Computed values

1. trigonal Ag2AuCl3 (P-3m1): PBE (remark: doubtful: it includes the strain energy of another functional's geometry) E_form -0.22 eV per atom
2. monoclinic C8Hf4W3Zr (Cm), biaxially strained by +2.4% in the (001) plane: PBEsol computed bandgap energy 0.00 eV
3. cubic copper(II) selenide (CuSe) (Fm-3m): PBE DOS near E_F (about ±0.2 eV) 0.493 states/eV per atom, average electron speed at the Fermi level 8.530 10⁵ m/s
4. trigonal CdS2Zn (P3m1), biaxially strained by +3% in the (0001) plane: Stillinger-Weber (force field) E_strain 18.55 meV per atom, average in-plane stress (tensile positive) 4.349 GPa